When the reaction Zr* + 4 Hhfac(g) → Zr vacancy holding 4 H + Zr(hfac)4(g) at a top Zr atom (originally bonded to 6 O) on bare (1̄11) surface of monoclinic ZrO₂ (1.33 nm² cell) is calculated with ωB97M-V//r2SCAN+rVV10 (remark: r2SCAN+rVV10 missed its lab check on which materials etch), the overall reaction energy, normalized per atom removed is -3.07 eV.